- tetragonal Ni2CoSc3 (No. 123): r2SCAN meta-GGA mean net atomic charge of Sc from Bader analysis 1.47 e, mean net atomic charge of Co from Bader analysis -1.45 e, mean net atomic charge of Ni from Bader analysis -1.47 e
- tetragonal Co2UGe2 (No. 139): r2SCAN meta-GGA mean net atomic charge of U from Bader analysis 1.57 e, mean net atomic charge of Co from Bader analysis -0.29 e, mean net atomic charge of Ge from Bader analysis -0.50 e
- hexagonal In4Rh2Sc3 (No. 174): r2SCAN meta-GGA mean net atomic charge of Sc from Bader analysis 1.52 e, mean net atomic charge of Rh from Bader analysis -1.52 e, mean net atomic charge of In from Bader analysis -0.38 e
- orthorhombic CuPt2Ca2 (No. 71): r2SCAN meta-GGA mean net atomic charge of Ca from Bader analysis 1.38 e, mean net atomic charge of Pt from Bader analysis -1.31 e, mean net atomic charge of Cu from Bader analysis -0.14 e
- monoclinic Sc5Y (No. 8): r2SCAN meta-GGA mean net atomic charge of Sc from Bader analysis 0.06 e
- chalcopyrite GaAgSe2 (No. 122): r2SCAN meta-GGA mean net atomic charge of Ag from Bader analysis 0.35 e, mean net atomic charge of Ga from Bader analysis 1.09 e, mean net atomic charge of Se from Bader analysis -0.72 e
- rhombohedral VTiS3 (No. 148): r2SCAN meta-GGA mean net atomic charge of Ti from Bader analysis 1.81 e, mean net atomic charge of V from Bader analysis 1.42 e, mean net atomic charge of S from Bader analysis -1.08 e
- orthorhombic SnPaLiSe4 (No. 74): r2SCAN+rVV10 mean net atomic charge of Li from Bader analysis 0.90 e, mean net atomic charge of Pa from Bader analysis 2.15 e, mean net atomic charge of Sn from Bader analysis 0.99 e, mean net atomic charge of Se from Bader analysis -1.01 e
- CaMgIn2 (Fm-3m): r2SCAN meta-GGA mean net atomic charge of Ca from Bader analysis 1.28 e, mean net atomic charge of Mg from Bader analysis 1.42 e, mean net atomic charge of In from Bader analysis -1.35 e
- CaMnBi2 (P4/nmm): r2SCAN+rVV10 mean net atomic charge of Ca from Bader analysis 1.39 e, mean net atomic charge of Mn from Bader analysis 0.53 e, mean net atomic charge of Bi from Bader analysis -0.96 e
- orthorhombic RhLa2Ge (No. 38): r2SCAN meta-GGA mean net atomic charge of La from Bader analysis 1.30 e, mean net atomic charge of Rh from Bader analysis -1.34 e, mean net atomic charge of Ge from Bader analysis -1.27 e
- cubic Ga7Cu3 (No. 229): r2SCAN meta-GGA mean net atomic charge of Cu from Bader analysis -0.42 e, mean net atomic charge of Ga from Bader analysis 0.18 e
- orthorhombic TiBaS3 (No. 36): r2SCAN meta-GGA mean net atomic charge of Ba from Bader analysis 1.57 e, mean net atomic charge of Ti from Bader analysis 1.82 e, mean net atomic charge of S from Bader analysis -1.13 e
- SrSnAs (P4/nmm): r2SCAN+rVV10 mean net atomic charge of Sr from Bader analysis 1.43 e, mean net atomic charge of Sn from Bader analysis 0.02 e, mean net atomic charge of As from Bader analysis -1.46 e
- C14H9LaN2O10 (P-1): r2SCAN+rVV10 mean net atomic charge of N from Bader analysis -1.31 e, mean net atomic charge of H from Bader analysis 0.42 e, mean net atomic charge of La from Bader analysis 2.32 e, mean net atomic charge of C from Bader analysis 0.65 e, mean net atomic charge of O from Bader analysis -1.26 e
- tetragonal SnRh4FeMg2 (No. 123): r2SCAN meta-GGA mean net atomic charge of Mg from Bader analysis 1.60 e, mean net atomic charge of Fe from Bader analysis 0.64 e, mean net atomic charge of Rh from Bader analysis -1.09 e, mean net atomic charge of Sn from Bader analysis 0.52 e
- hexagonal In3Cu2Sr (No. 191): r2SCAN meta-GGA mean net atomic charge of Sr from Bader analysis 1.37 e, mean net atomic charge of Cu from Bader analysis -0.37 e, mean net atomic charge of In from Bader analysis -0.21 e
- La3Ge3Br2 (C2/m): r2SCAN+rVV10 mean net atomic charge of La from Bader analysis 1.54 e, mean net atomic charge of Ge from Bader analysis -1.03 e, mean net atomic charge of Br from Bader analysis -0.76 e
- cubic InZnPdNi (No. 216): r2SCAN meta-GGA mean net atomic charge of Ni from Bader analysis -0.23 e, mean net atomic charge of Pd from Bader analysis -0.66 e, mean net atomic charge of Zn from Bader analysis 0.34 e, mean net atomic charge of In from Bader analysis 0.55 e
- Na4Pb (I4/m): r2SCAN meta-GGA mean net atomic charge of Na from Bader analysis 0.70 e, mean net atomic charge of Pb from Bader analysis -2.81 e
- tetragonal Fe3Zr2Hf (No. 123): r2SCAN meta-GGA mean net atomic charge of Hf from Bader analysis 1.24 e, mean net atomic charge of Zr from Bader analysis 1.24 e, mean net atomic charge of Fe from Bader analysis -1.24 e
- K5Tl3O (Cmcm): r2SCAN meta-GGA mean net atomic charge of K from Bader analysis 0.73 e, mean net atomic charge of Tl from Bader analysis -0.70 e, mean net atomic charge of O from Bader analysis -1.53 e
- KNa4BiO5 (C2/m): r2SCAN meta-GGA mean net atomic charge of K from Bader analysis 0.81 e, mean net atomic charge of Na from Bader analysis 0.86 e, mean net atomic charge of Bi from Bader analysis 2.45 e, mean net atomic charge of O from Bader analysis -1.34 e
- orthorhombic GaSr2GeSe5 (No. 36): r2SCAN+rVV10 mean net atomic charge of Sr from Bader analysis 1.51 e, mean net atomic charge of Ga from Bader analysis 1.05 e, mean net atomic charge of Ge from Bader analysis 0.84 e, mean net atomic charge of Se from Bader analysis -0.98 e
- orthorhombic AlRuLa (No. 62): r2SCAN meta-GGA mean net atomic charge of La from Bader analysis 1.23 e, mean net atomic charge of Ru from Bader analysis -2.26 e, mean net atomic charge of Al from Bader analysis 1.03 e
- tetragonal Ta2AgLaO7 (No. 119): r2SCAN meta-GGA mean net atomic charge of Ag from Bader analysis 0.73 e, mean net atomic charge of La from Bader analysis 2.20 e, mean net atomic charge of Ta from Bader analysis 2.98 e, mean net atomic charge of O from Bader analysis -1.27 e
- monoclinic TiCe2LiO6 (No. 14): r2SCAN+U mean net atomic charge of Li from Bader analysis 0.90 e, mean net atomic charge of Ce from Bader analysis 2.31 e, mean net atomic charge of Ti from Bader analysis 2.33 e, mean net atomic charge of O from Bader analysis -1.31 e
- hexagonal IrRhTa (No. 194): r2SCAN meta-GGA mean net atomic charge of Ta from Bader analysis 1.66 e, mean net atomic charge of Rh from Bader analysis -0.78 e, mean net atomic charge of Ir from Bader analysis -0.88 e
- orthorhombic Y3Si2 (No. 71): r2SCAN meta-GGA mean net atomic charge of Y from Bader analysis 1.30 e, mean net atomic charge of Si from Bader analysis -1.95 e
- YCu2Al9 (I41/amd): r2SCAN meta-GGA mean net atomic charge of Y from Bader analysis 1.60 e, mean net atomic charge of Cu from Bader analysis -1.96 e, mean net atomic charge of Al from Bader analysis 0.26 e
- tetragonal PdNiCaP2 (No. 119): r2SCAN meta-GGA mean net atomic charge of Ca from Bader analysis 1.40 e, mean net atomic charge of Ni from Bader analysis 0.09 e, mean net atomic charge of Pd from Bader analysis -0.33 e, mean net atomic charge of P from Bader analysis -0.58 e
- Nb2V3Si (P63/mmc): r2SCAN meta-GGA mean net atomic charge of Nb from Bader analysis 0.52 e, mean net atomic charge of V from Bader analysis 0.11 e, mean net atomic charge of Si from Bader analysis -1.38 e